Pb2Si4CGe5 [P3m1, trigonal], at a pressure of 3 GPa by r²SCAN+rVV10 => volume change -5.079 %
CoWP [Pnma], at 3 GPa by PBE+SOC => D(E) averaged from about 0.4 eV below to about 0.4 eV above EF 0.632 states/eV per atom
PdTe2 [P-3m1], at 8 GPa by TPSS (remark: without LO-TO splitting) => highest optical phonon frequency at Γ 197 1/cm
WVS2Se2 [P3m1, trigonal], +1% equibiaxial strain in (0001) by SCAN => calculated E_gap 0.00 eV
Mg2Ge3O8 [P6_3mc, hexagonal] by SevenNet-l3i5 (machine-learned potential) => lowest optical-branch frequency at the BZ center (negative for an imaginary mode) 83.48 1/cm
Ta6WSi7 [C2/m, monoclinic] by r2SCAN => formation energy -0.08 eV atom⁻¹
Co4GeSi3 [P2_1, monoclinic] by PBE => shortest Co nearest-neighbour distance 2.312 Å, distance from cobalt to the furthest atom in its first coordination sphere 2.818 Å
GeSi3 [R3m], +2.4% biaxial strain in the (0001) plane, other dimensions held by Tersoff (force field) => E_strained − E_unstrained 16.21 meV/atom, average in-plane stress (tensile positive) 4.983 GPa